Simulation summary

| Compound | Symmetry | System | Method | Calculated smallest direct gap [eV] |
|---|---|---|---|---|
| Cu₂InGaS₄ | I4̄2m | - | HSE06 hybrid DFT | 1.430 |
| Ga₂AlInAs₃Sb | Cm | +1% biaxial strain in the (100) plane | evGW0@r2SCAN | 0.924 |
| ZnB₂SiO₆ | R3̄ | - | HSE06 hybrid DFT | 7.292 |
| GeTiO₄ | Cc | +2% biaxial strain in the (100) plane, other dimensions held | evGW0@PBEsol | 7.359 |
| SrCa₂As₂ | P3̄m1 | +2.4% biaxial strain in the (0001) plane, other dimensions held | r2SCANh | 2.420 |
| MgLa₂SiO₆ | R3̄ | on the lattice of MgY2SiO6 | BEEF-vdW | 4.121 |
| NaAgYInI6 | R3 | -2% biaxial strain in the (0001) plane | DFT (PBEsol) | 2.222 |
| As₂OSe₂ | C2/m | - | HLE16 | 1.458 |
| CaMgSe2 | R-3m | on the lattice of CaMgS2 | ωB97X | 9.032 |
| ordered Mg₀.₅Hg₀.₅Se | C2/m | - | HSE06 hybrid DFT | 2.107 |
| RbSnH | P2₁/m | - | HSE06 hybrid DFT | 0.982 |
| Ga₂BP₃ | Cmc2₁ | - | HSE06 hybrid DFT | 2.283 |